Relaxed structures from a DFT study of Al(CH3)2Cl adsorbed on Al-terminated RuAl(100) precovered with 1.9 chd per nm²

They can include metastable forms and reference structures, such as a clean host or a free molecule. Learned potentials proposed many of the starting structures, and made any amorphous part.

A slab (Al73C20ClH30Ru54), relaxed in rev-vdW-DF2 with the first 72 atoms held:
178
Lattice="12.6974 0 0 0 12.6974 0 0 0 32.5" pbc="T T F"
Al 0 0 6
Al 4.233 0 6
Al 8.465 0 6
Al 2.116 2.116 6
Al 6.349 2.116 6
Al 10.581 2.116 6
Al 0 4.233 6
Al 4.233 4.233 6
Al 8.465 4.233 6
Al 2.116 6.349 6
Al 6.349 6.349 6
Al 10.581 6.349 6
Al 0 8.465 6
Al 4.233 8.465 6
Al 8.465 8.465 6
Al 2.116 10.581 6
Al 6.349 10.581 6
Al 10.581 10.581 6
Ru 2.116 0 7.496
Ru 6.349 0 7.496
Ru 10.581 0 7.496
Ru 0 2.116 7.496
Ru 4.233 2.116 7.496
Ru 8.465 2.116 7.496
Ru 2.116 4.233 7.496
Ru 6.349 4.233 7.496
Ru 10.581 4.233 7.496
Ru 0 6.349 7.496
Ru 4.233 6.349 7.496
Ru 8.465 6.349 7.496
Ru 2.116 8.465 7.496
Ru 6.349 8.465 7.496
Ru 10.581 8.465 7.496
Ru 0 10.581 7.496
Ru 4.233 10.581 7.496
Ru 8.465 10.581 7.496
Al 0 0 8.993
Al 4.233 0 8.993
Al 8.465 0 8.993
Al 2.116 2.116 8.993
Al 6.349 2.116 8.993
Al 10.581 2.116 8.993
Al 0 4.233 8.993
Al 4.233 4.233 8.993
Al 8.465 4.233 8.993
Al 2.116 6.349 8.993
Al 6.349 6.349 8.993
Al 10.581 6.349 8.993
Al 0 8.465 8.993
Al 4.233 8.465 8.993
Al 8.465 8.465 8.993
Al 2.116 10.581 8.993
Al 6.349 10.581 8.993
Al 10.581 10.581 8.993
Ru 2.116 0 10.489
Ru 6.349 0 10.489
Ru 10.581 0 10.489
Ru 0 2.116 10.489
Ru 4.233 2.116 10.489
Ru 8.465 2.116 10.489
Ru 2.116 4.233 10.489
Ru 6.349 4.233 10.489
Ru 10.581 4.233 10.489
Ru 0 6.349 10.489
Ru 4.233 6.349 10.489
Ru 8.465 6.349 10.489
Ru 2.116 8.465 10.489
Ru 6.349 8.465 10.489
Ru 10.581 8.465 10.489
Ru 0 10.581 10.489
Ru 4.233 10.581 10.489
Ru 8.465 10.581 10.489
Al 4.223 8.468 11.947
Al -0.001 0.01 11.976
Al 2.101 2.113 11.964
Al 6.343 2.116 11.964
Al 10.6 2.118 11.963
Al 4.247 4.231 11.958
Al 8.455 4.244 11.977
Al 12.695 4.23 11.976
Al 2.114 6.344 11.958
Al 6.36 6.34 11.973
Al 10.575 6.351 11.97
Al 8.484 8.462 11.988
Al 12.687 8.457 11.97
Al 2.134 10.586 11.963
Al 6.346 10.584 11.972
Al 10.562 10.581 11.958
Al 4.238 12.695 11.965
Al 8.466 12.696 11.978
Ru 10.587 0.021 13.512
Ru 4.227 2.119 13.5
Ru 8.475 2.124 13.459
Ru 2.121 4.228 13.521
Ru 10.554 4.222 13.502
Ru 4.263 6.341 13.502
Ru 2.085 8.473 13.495
Ru 6.359 8.463 13.462
Ru 10.598 8.462 13.535
Ru 0.008 10.581 13.457
Ru 4.251 10.582 13.529
Ru 8.425 10.616 13.532
Ru 2.094 12.684 13.526
Ru 12.685 2.074 13.585
Ru 6.38 4.276 13.583
Ru 8.437 6.317 13.561
Ru 0.004 6.389 13.559
Ru 6.38 12.647 13.559
Al 6.367 2.11 14.717
Al 12.674 4.236 14.741
Al 4.226 8.466 14.706
Al 10.565 10.596 14.705
Al 2.115 2.096 14.78
Al 4.253 4.238 14.773
Al 10.56 6.339 14.765
Al 2.146 6.37 14.752
Al 8.456 8.48 14.843
Al 2.109 10.566 14.846
Al 4.239 12.693 14.753
Al 10.547 2.117 14.867
Al 8.489 0.08 14.999
Al 8.466 4.158 15.042
Al 6.352 6.447 15.025
Al 12.695 8.565 15.033
Al 12.679 12.589 15.01
Al 6.348 10.486 15.051
H 6.553 1.515 16.668
H 4.43 7.953 16.677
H 10.794 11.065 16.716
C 0.366 9.001 17.037
C 8.581 0.726 17.052
C 9.953 2.832 17.131
C 8.756 3.701 17.065
C 6.418 7.064 17.079
C 7.861 9.116 17.113
C 1.544 9.91 17.092
C 6.678 10.02 17.058
C 0.091 11.956 17.078
C 9.849 1.455 17.164
C 7.709 7.745 17.19
C 1.387 11.281 17.174
H 10.761 0.875 17.325
H 10.94 3.279 17.296
H 2.541 9.494 17.269
H 8.856 9.538 17.295
H 2.276 11.901 17.336
H 8.6 7.127 17.351
C 7.351 1.551 17.464
H 8.99 4.677 17.53
C 5.215 7.932 17.487
H 0.65 8.022 17.466
H 6.949 10.992 17.51
C 11.597 11.077 17.507
H 0.124 0.212 17.633
H 6.439 6.106 17.624
H 8.64 12.473 17.61
H 6.667 3.591 17.733
C 7.608 3.023 17.845
H 11.021 9.01 17.835
H 4.629 9.993 17.837
C 5.545 9.38 17.887
C 11.937 9.625 17.886
H 6.829 1.052 18.3
H 4.659 7.442 18.307
H 11.063 11.549 18.352
H 7.862 3.047 18.921
H 12.254 9.623 18.946
H 5.852 9.368 18.95
H 9.361 0.619 20.035
H 11.866 11.377 20.97
C 9.067 0.876 21.064
H 8.001 0.627 21.186
H 9.144 1.97 21.17
C 11.624 11.435 22.042
H 11.371 10.419 22.384
Al 10.157 12.668 22.406
H 12.536 11.727 22.584
Cl 9.696 0.363 24.441
